Calculated properties

| compound | case | functional | remark | Bader charge of the attacked La [e] | Bader charge of the leaving O [e] | Bader charge of the molecule's attacking H [e] | Bader charge of the transferred H [e] |
|---|---|---|---|---|---|---|---|
| amorphous LaAlO3 | reaction La-O + H2 → La-H + H-O of one molecule with one La-O bond, at one 2.22 Å bond picked for a low product, with the attacked La bonded to 6 O, and the leaving O to 3 La at angles of 118° and 127° to the bond, with the molecule beside it, before it reacts | r2SCAN+rVV10 | a learned potential made the glass | 2.16 | -1.33 | -0.07 | 0.05 |